Simulation summary

r2SCAN run on LaMg₄Ni₂ (P4₂/mnm) finished: bulk modulus = 56 GPa